Computed values

crystal; symmetry; system; functional; remark; result
wurtzite-structure GaN containing 33.3 at.% magnesium and 16.7 at.% niobium relative to total cations; -; zero stress, one Ga₂₄Mg₁₆Nb₈N₄₈ SQS supercell, coherent switching path through the planar layered-hexagonal structure; r2SCAN+rVV10; -; "volume per cation site (at the transition state) 23.12 Å³; c/a ratio (at the transition state) 1.284; calculated band gap (at the transition state) 1.50 eV"
amorphous SiOCN (hydrogen content 11 at.%, cell composition Si₄₀O₄₀N₁₈C₁₀H₁₄); -; reaction Si-N + HCl → Si-Cl + H-N of one molecule with one Si-N bond, one representative bond, length 1.72 Å, reacting Si center with 2 O and 2 N neighbors, departing N with 3 Si at 122° and 127° relative to the bond; r2SCAN on r2SCAN+rVV10 geometries; "the same calculation in r2SCAN+rVV10 missed its lab check on reaction energies; the glass is a bond-switching model; the attacked bond doesn't fully break"; reaction energy (from the free gas and the empty glass, negative if favourable) 1.54 eV
indium aluminum arsenide In₃AlAs₄; #215; P-for-In substitution (PIn), alloy with ordered site occupancies, growth conditions best suited to forming the defect, μ_P − μ_P(elemental) = -0.24 eV, μ_In − μ_In(elemental) = -0.72 eV; r2SCAN+rVV10 with HSE06 band edges; not checked against measurements; "formation energy with Fermi level at valence band top (charge +2) 0.70 eV; formation energy with Fermi level at valence band top (charge +1) 1.28 eV; formation energy with Fermi level at valence band top (charge 0) 2.15 eV; formation energy with Fermi level at valence band top (charge -1) 3.61 eV; formation energy with Fermi level in mid gap 1.74 eV"
gaseous Hacac; -; name: acetylacetone (enol); CCSD(T)//ωB97X-D3(BJ); "more diffuse functions might bind the anion more; the ion is at best metastable; a dipole-bound anion wouldn't show in this basis"; adiabatic electron affinity -0.15 eV
elementary step SiH₃Br* + * → SiH₃* + Br* on tetragonal MoSi₂(112) with Si termination; -; -; RPBE//rev-vdW-DF2; -; energy of the transition state relative to the gas-phase reactant 0.53 eV
hydroxylated monoclinic ZrO2(-111), with 4.5 bridging OH per nm²; -; "reaction O-H* + Hf(NMe2)4 → O-Hf(NMe2)3* + HNMe2 (Hf(NMe2)4 = tetrakis(dimethylamido)hafnium) at a full inhibitor layer of acetic acid (bound by AcOH + OH* → C2H3O2* + H2O; 4.5 per nm²), less one molecule per cell,, 1.33 nm² cell, gas at 10 Pa"; transition-state theory on r2SCAN+rVV10; "not checked against measurements; from a constrained structure, not a true saddle; with estimated vibrations"; "log10 of the reverse rate constant in s⁻¹ (250 °C) 9.7; log10 of the reaction probability per collision (250 °C) -2.0"
amorphous HfO₂ with 6.7 OH/nm²; -; "reaction O-H* + HfCp2Cl2 → O-Hf(C5H5)2Cl* + HCl (HfCp2Cl2 = dichlorobis(cyclopentadienyl)hafnium) at a full inhibitor layer of aniline (bound by aniline + OH* → C6H6N* + H2O; 4.2 per nm²), less one molecule per cell,, 1.19 nm² periodic slab model"; ωB97M-V//r2SCAN+rVV10; "not checked against measurements; a surface atom is drawn up, over an unknown barrier; one patch of a glass that a learned potential made"; reaction energy (from the separated reactants to the separated products) 1.41 eV
the gas-phase dissociative electron attachment e⁻ + SbBr2 → SbBr + Br⁻; -; -; CCSD(T)//ωB97X-D3(BJ); not checked against measurements; thermochemical threshold energy at 0 K -0.69 eV
aqueous oxidation of the Si-Ge bond of SiH-Ge at a corner of a ten-atom cage cut from silicon and capped with H, as on a (111) face, with Si elsewhere (a cluster model of SiGe) by H2O2; -; extra explicit H2O: 3, etchant: 1 mol/L, reaction type: multistep oxidation; ωB97M-V/C-PCM//B3LYP-D4; this method missed its lab check; "Gibbs energy of the reactant complex relative to the separated reactants (25 °C) 37.9 kJ/mol; Gibbs energy of the intermediate relative to the separated reactants (adduct, 25 °C) 109.1 kJ/mol; Gibbs energy of the second transition state relative to the separated reactants (Ge-O forms, Si-Ge breaks, O-O breaks and H transfer, 25 °C) 148.2 kJ/mol; Gibbs energy of the product complex relative to the separated reactants (25 °C) -366.2 kJ/mol"
2H-MoS₂; #194; C–Cl defect pair (CS–ClS), 2H polytype, at the measured lattice, charge -1, C3v symmetry, local vibrational mode: the highest of 2, 2-fold degenerate; GGA-PBEsol; -; harmonic wavenumber 643 cm-1
clean Mo(110) surface; -; "surface Mo atom (bonded to 10 Mo, and to 3 C of the adsorbate; 0.2 Å above the adsorbate-free surface's top heavy atom) beside the adsorbed product of the step Pt(MeCp)Me3 → Pt(MeCp)Me2* + Me*, at a coverage of 0.89/nm²"; RPBE ΔSCF on r2SCAN+rVV10 geometries; "its lab check passed, but had no case like this; the product may have lower forms"; "core-level Mo 3d5/2 binding energy (from the Fermi level, calibrated to one measured line) 227.85 eV; core-level Mo 3d5/2 binding-energy shift (relative to the substrate's own line) -0.05 eV"
gaseous Zr(NH2)(NMe2); -; name: amido(dimethylamido)zirconium; ωB97M-V//ωB97X-D3(BJ); "not checked against measurements; a ground state's spin is unsure; spin-contaminated; not a one-electron transition, so may not be a spectrum's first strong band"; vertical ionization energy 5.83 eV
heavily Ga-doped 4H-SiC (P6_3mc) with 2.78% substitution on the C sublattice (1.3×10²¹ cm⁻³); -; ordered neutral h-site dopants, 4 Si neighbors, undoped-host lattice (r2SCAN), site sym. 3m, w/o SOC; LAK on r2SCAN geometries; "not checked against measurements; another form is close in energy, and other methods may prefer it; the valence band edge is ill-defined"; "calculated mean energy of the third-lowest minority-spin impurity band in the gap (above the valence band edge) 1.51 eV; calculated bottom of the third-lowest minority-spin impurity band in the gap (above the valence band edge) 1.17 eV; calculated top of the third-lowest minority-spin impurity band in the gap (above the valence band edge) 1.79 eV; filling of the third-lowest minority-spin impurity band in the gap 20 %; share on Ga of the third-lowest minority-spin impurity band in the gap 31 %; share on Ga's neighbors of the third-lowest minority-spin impurity band in the gap 27 %"
amorphous gallium zinc oxide with an atomic Ga:Zn ratio of 1:5; -; Zn atom (bonded to 4 O at 1.91 to 2.02 Å) (the 2nd highest in coupling of 3 such), quenched structure 1, no defects; r²SCAN; "such values missed their lab check; a learned potential made the glass"; "quadrupole coupling C_Q of ⁶⁷Zn 23.7 MHz; field-gradient asymmetry η 0.49"
gas-phase dissociative ionization e⁻ + InMeCl2 → InMeCl + Cl⁺ + 2 e⁻; -; -; B2GP-PLYP-D3(BJ)//ωB97X-D3(BJ); not checked against measurements; thermochemical threshold energy at 0 K 16.76 eV
Al adatom on suspended graphene with a V4 vacancy (a C atom plus its three nearest neighbours); -; most stable binding configuration; r2SCAN+rVV10; -; "distance from the sheet's mid-plane 0.10 Å; Bader charge of Al 2.20 e; Hirshfeld moment of Al 0.03 μB; net spin moment 3 μB; shortest Al-C distance 1.85 Å"
NiAl intermetallic; #221; Cr-for-Al substitution (CrAl); r²SCAN; not checked against measurements; "formation energy relative to that of Cr's most stable site (extreme Ni-rich limit, where a native defect costs no energy) 0.00 eV; formation energy relative to that of Cr's most stable site (extreme Al-rich limit, where a native defect costs no energy) 0.82 eV; formation energy relative to that of Cr's most stable site (chemical potentials midway between their two extremes) 0.00 eV"
gas-phase dissociative ionization e⁻ + Pt(PMe3) → Pt⁺ + PMe3 + 2 e⁻; -; -; CCSD(T)//ωB97X-D3(BJ); "not checked against measurements; includes a large, rough spin-orbit shift"; thermochemical threshold energy at 0 K 12.20 eV
electron-attachment-induced dissociation of gaseous CF into C⁻ and a neutral fluorine atom; -; -; r2SCAN-D4//ωB97X-D3(BJ); not checked against measurements; thermochemical threshold energy at 0 K 4.26 eV
Ir(111) surface with a 1/4 ML (2×2) oxygen overlayer in fcc hollow sites; -; intact adsorbed SiH2, at a coverage of 0.98/nm²; r2SCAN on r2SCAN+rVV10 geometries; "at best metastable, as a reacted form is lower; a bond of the surface opens"; work function with the adsorbate 5.66 eV
the gas-phase reaction SiF2(CH3)2 → SiF2CH2 + CH4; -; -; rev-vdW-DF2//PBE0-D3(BJ); the same calculation in ωB97M-V missed its lab check on main-group barriers; activation enthalpy at 298 K (one step) 354.4 kJ/mol
180° domain wall on the (112̄0) plane in wurtzite Al₀.₉₅₈B₀.₀₄₂N; -; armchair 180° wall, one random site decoration, 240 sites; r2SCAN+rVV10; -; "mean bond length of Al (inside a domain) 1.887 Å; mean bond length of B (inside a domain) 1.667 Å; mean bond length of Al (at the wall) 1.881 Å; mean bond length of B (at the wall) 1.659 Å"
gas-phase ion-pair formation e⁻ + CoCl2(NMe3) → CoCl2⁻ + NMe3⁺ + e⁻; -; -; r2SCAN-D4//ωB97X-D3(BJ); not checked against measurements; thermochemical threshold energy at 0 K 6.27 eV
cerium-doped Hf₀.₅Zr₀.₅O₂ in the polar Pca2_1 phase, Ce on 12.5% of cation sites; -; fully relaxed, single Hf₁₄Zr₁₄Ce₄O₆₄ SQS; r2SCAN+rVV10; -; "lattice constant a 5.289 Å; lattice constant b 5.093 Å; lattice constant c 5.123 Å"